1. 3R-molybdenum disulphide, substitutional hafnium impurity at the molybdenum site: DD-RSH-CAM (remark: spin-orbit coupling matters here, and is left out; less sure for a partly filled d or f shell) charge-state transition level (-1/-2) referenced to the VBM 0.58 eV, charge-state transition level (-1/-2) under the CBM 0.80 eV